Simulation summary

At the DFT-HSE06 level, La on Hf's site next to Lu on Hf's site in monoclinic HfO2 (P21/c) (charge -1, spin 1/2, about C1 symmetry, nucleus: Hf with 7 O at 2.04 to 2.22 Å, 3.03 Å from the atom with the most spin) (remark: this charge is never the stable one; the isotropic part lacks core polarization) shows a Hf-177 isotropic HFCC of -6.75 MHz and a dipolar ¹⁷⁷Hf hyperfine coupling constant T (A∥ = a_iso + 2T) of -0.34 MHz. At the HSE06-D3(BJ)//r²SCAN+rVV10 level, the reaction Mg-O-H* + TiCl4 → Mg-O-TiCl3* + HCl (next cycle's ligand exchange; following O-H* + MgCp2 → O-Mg(C5H5)* + CpH and then O-Mg(C5H5)* + H2O → O-Mg(OH)* + CpH; the grafted Mg is bonded to two O and one OH of the surface) on α-cristobalite SiO2(101) slab with 4.9 single Si–OH groups per square nanometer of surface (1.63 nm² cell) (remark: the reference surface relaxed to a lower form; the starting fragment isn't quite the equation's) shows a calculated electronic gap of the thin slab model with its surface states prior to the reaction step of 6.61 eV, a slab HOMO energy vs. vacuum before reaction of -7.90 eV, a lowest unoccupied energy level of the starting slab with respect to vacuum of -1.28 eV, a calculated band gap of the thin slab at the transition state (surface states included) of 3.73 eV, a calculated HOMO–LUMO gap of the thin slab after reaction (including surface states, any gaseous by-product removed) of 5.47 eV and a post-reaction HOMO level of the slab relative to E_vac (any gaseous by-product removed) of -8.70 eV.